DFT results

r2SCAN predicts that titanium incorporated on the magnesium sublattice in magnesia (MgO) in Fm-3m has a distance from the Ti atom to its nearest neighbour, O (charge 0) of 2.17 Å and a displacement of the Ti atom from the lattice site (charge 0) of 0.00 Å.
DD-RSH-CAM predicts that an interstitial titanium atom in rhombohedral lanthanum aluminum oxide in R-3c has a distance from the Ti atom to its nearest neighbour, O (charge +2) of 1.90 Å, a distance from the Ti atom to its nearest neighbour, O (charge +1) of 2.01 Å and a distance from the Ti atom to its nearest neighbour, O (charge 0) of 2.02 Å.
r2SCAN predicts that titanium incorporated on the hafnium sublattice in hafnium zirconate (HfZrO4) in P-1 (ordered alloy) has a distance from the Ti atom to its nearest neighbour, O (charge -1) of 2.02 Å, a displacement of the Ti atom from the lattice site (charge -1) of 0.06 Å, a distance from the Ti atom to its nearest neighbour, O (charge -2) of 2.09 Å and a displacement of the Ti atom from the lattice site (charge -2) of 0.04 Å.
HSE06 gives titanium incorporated on the cerium sublattice in cubic cerium(IV) oxide a distance from the Ti atom to its nearest neighbour, O (charge 0) of 1.89 Å and a displacement of the Ti atom from the lattice site (charge 0) of 0.00 Å.
HSE06 predicts that Ti on W's site beside O on Se's site in free-standing monolayer 2H-WSe2 (remark: such sites, shapes and spins missed their lab check) has a distance from the Ti atom to its nearest neighbour, O (charge +1) of 1.94 Å, a Bader charge of the Ti atom (charge +1) of 1.71 e, a distance from the O atom to its nearest neighbour, Ti (charge +1) of 1.94 Å, a Bader charge of the O atom (charge +1) of -1.19 e, a distance from the Ti atom to its nearest neighbour, O (charge 0) of 1.97 Å and a Bader charge of the Ti atom (charge 0) of 1.71 e.
r2SCAN predicts that titanium incorporated on the beryllium sublattice in wurtzite beryllia in P6_3mc (remark: this charge state isn't settled) has a distance from the Ti atom to its nearest neighbour, O (charge -2) of 2.00 Å and a displacement of the Ti atom from the lattice site (charge -2) of 0.22 Å.
r2SCAN gives interstitial Ti in Si2ON2 in Cmc21 a distance from the Ti atom to its nearest neighbour, O (charge +3) of 2.07 Å, a distance from the Ti atom to its nearest neighbour, O (charge +2) of 2.18 Å, a distance from the Ti atom to its nearest neighbour, O (charge +1) of 2.23 Å, a distance from the Ti atom to its nearest neighbour, N (charge -1) of 2.28 Å and a distance from the Ti atom to its nearest neighbour, O (charge -3) of 1.94 Å.
HSE06 predicts that titanium incorporated on the niobium sublattice in ferroelectric LN (remark: this charge state isn't settled) has a distance from the Ti atom to its nearest neighbour, O (charge +3) of 1.75 Å, a displacement of the Ti atom from the lattice site (charge +3) of 0.65 Å, a distance from the Ti atom to its nearest neighbour, O (charge +2) of 1.78 Å, a displacement of the Ti atom from the lattice site (charge +2) of 0.61 Å, a distance from the Ti atom to its nearest neighbour, O (charge -1) of 1.84 Å and a displacement of the Ti atom from the lattice site (charge -1) of 0.05 Å.